Simulation summary

Formula	Space group	System	Functional	Calculated band-gap energy [eV]
NbCo5	F-43m	at 6 GPa	DFT (PBEsol)	0.00
Al3P2As	C222	-	HISS	2.35
LuVN2	P63/mmc	-	DFT (LDA)	0.00
LiCuInAlTe3S	P1	-	DFT (PBEsol)	1.09